Simulation summary

With r2SCAN+U, we obtain for Sr3Mn2MoO9 (P-3m1) a site-resolved magnetic moment (Mn) of 3.45 Bohr magnetons and a site-resolved magnetic moment (Mo) of 0.06 Bohr magnetons.

With r2SCAN meta-GGA, we obtain for Pd14FeW (P4/mmm, #123) a site-resolved magnetic moment (W) of -0.11 Bohr magnetons and a site-resolved magnetic moment (Fe) of 3.58 Bohr magnetons.